Within DFT-r2SCAN, Si substituting for As in Ga4P3As in R-3m (1 in 4) is found to have a theoretical widest DOS gap near the Fermi level EF of 0.521 eV and a theoretical E_LUMO − E_HOMO of 0.000 eV. In the lab, GaP0.75As0.25 (alloy, F-43m) shows a band gap of 2.12 eV (300 K, indirect, single-crystal epitaxial film, optical measurement).